Computed values

## Sn2FeNb6 (space group P31m), Cd on the Sn site, on 1 of 6 sublattice sites
HSE06 results
density of states N(E) averaged over approximately E_F ± 0.4 eV: 0.557 states/eV per atom

## C11b Cr2Al (space group I4/mmm), V substituting for Al, 1 in 9
r²SCAN-L results
density of states N(E) averaged over approximately E_F ± 0.4 eV: 0.758 states/eV per atom

## Ga4ZnBa2Si3 (space group P-4m2)
r2SCAN results
density of states N(E) averaged over approximately E_F ± 0.4 eV: 0.261 states/eV per atom

## Al6Ir5 (space group Immm)
HSE06 results
density of states N(E) averaged over approximately E_F ± 0.4 eV: 0.202 states/eV per atom

## Ru3WGe4 (space group R3), neutral Ge-on-W antisite defect, calculated in a cell of 32 atoms
HSE12s results
density of states N(E) averaged over approximately E_F ± 0.4 eV: 0.374 states/eV per atom

## CoCu7 (space group P2/m)
vdW-DF-cx results
density of states N(E) averaged over approximately E_F ± 0.4 eV: 0.569 states/eV per atom
spin polarization ratio near the Fermi energy: -43.56 %
maximum local spin moment: 1.308 μB

## SnRuU (space group P31m)
LDA (VWN) results
density of states N(E) averaged over approximately E_F ± 0.4 eV: 1.962 states/eV per atom
spin polarization ratio near the Fermi energy: 58.66 %
maximum local spin moment: 1.320 μB

## RhIrHfSc (space group F-43m), Ni on the Rh site, on 1 of 8 sublattice sites
r²SCAN+rVV10 results
density of states N(E) averaged over approximately E_F ± 0.4 eV: 0.589 states/eV per atom

## GaY8Te4S3 (space group R-3m), P on the Te site (site 1 of 2), on 1 of 8 sublattice sites
HSE06 results
density of states N(E) averaged over approximately E_F ± 0.4 eV: 0.308 states/eV per atom

## Sn3In5 (space group P4/mmm), Ag on the In site (site 1 of 3), on 1 of 20 sublattice sites
r²SCAN+SOC results
remark: doubtful
density of states N(E) averaged over approximately E_F ± 0.4 eV: 0.439 states/eV per atom

## FeZr2Si2 (space group C2/m), neutral Fe vacancy defect, calculated in a cell of 30 atoms
HSE06 results
density of states N(E) averaged over approximately E_F ± 0.4 eV: 0.374 states/eV per atom

## Cu3Au-type Pt3Ti, Ag on the Ti site, on 1 of 8 sublattice sites
PBEsol results
remark: doubtful
density of states N(E) averaged over approximately E_F ± 0.4 eV: 0.457 states/eV per atom

## Ag2MnAlS4 (space group I-4), neutral Ag vacancy (site 2 of 2), 32-atom cell
LDA results
remark: doubtful: the average over energy may be far from the value at the Fermi level itself, and can even change the other way
density of states N(E) averaged over approximately E_F ± 0.4 eV: 0.376 states/eV per atom

## AlAu4ScMg2 (space group R-3m), neutral Au-on-Al antisite defect, calculated in a cell of 32 atoms
PBEsol results
density of states N(E) averaged over approximately E_F ± 0.4 eV: 0.402 states/eV per atom

## WNb2CN2 (space group P-6m2), neutral Nb vacancy defect, calculated in a cell of 24 atoms
HSE06 results
density of states N(E) averaged over approximately E_F ± 0.4 eV: 0.152 states/eV per atom

## TiSe (space group P-6m2), I on the Se site, on 1 of 18 sublattice sites
r2SCAN results
density of states N(E) averaged over approximately E_F ± 0.4 eV: 0.401 states/eV per atom